formula, symmetry, theory, remark, magnetization M [μB/atom]
KAlO2, #46, DFT-r2SCAN, -, 0.00
NaAs, P212121, r2SCAN+rVV10, -, 0.00
LiHfPd2, Fm-3m, DFT-r2SCAN, -, 0.00
LiGaO2, #141, DFT-r2SCAN, -, 0.00
LiNi2Sn2, #187, DFT-PBEsol, -, 0.00
MgCd2As2, P-3m1, DFT-r2SCAN, -, 0.00
KTlSe, #198, DFT-r2SCAN, -, 0.00
CsZnF3, #194, DFT-r2SCAN, -, 0.00
HfTiInC, #186, DFT-PBEsol, -, 0.00
beta-HfNBr, -, r2SCAN+rVV10, -, 0.00
BaAg4Te3, #123, r2SCAN+rVV10, -, 0.00
LiF, #136, DFT-r2SCAN, -, 0.00
SnAs, F-43m, r2SCAN+rVV10, -, 0.00
L12 YPt3, Pm-3m, DFT-PBEsol, -, 0.00
IBr, #63, HSE06+D3, -, 0.00
Pb3OF4, Imm2, DFT-r2SCAN, -, 0.00
NbReO6, R3, vdW-DF-cx, -, 0.00
ThAuSn, Imm2, DFT-r2SCAN, -, 0.00
LiSbO2, C2/c, DFT-r2SCAN, -, 0.00
LiZr2MoIn2, P4/mmm, DFT-r2SCAN, -, 0.00
GeClF, #19, r2SCAN+rVV10, -, 0.00
Rb2Ge2Si2O7, #166, r2SCAN+rVV10, -, 0.00
VMoO5(OH), #8, DFT-r2SCAN, -, 0.00
CsTlSe, P63mc, DFT-r2SCAN, -, 0.00
SbOBr, P4/nmm, DFT-r2SCAN, -, 0.00
Cd6As, #123, r2SCAN+rVV10, -, 0.00
Hg3BClF3, #8, r2SCAN+rVV10, -, 0.00
WTcRh2, P4/mmm, DFT-r2SCAN, -, 0.12
YbNiZnSi2, I-4m2, DFT-r2SCAN, -, 0.00
La2HgThO6, #194, DFT-r2SCAN, -, 0.00
PrNi4Sn2, #140, DFT-r2SCAN, 4f moments left out, 0.00
Lu3GaZr2F20, #5, DFT-r2SCAN, -, 0.00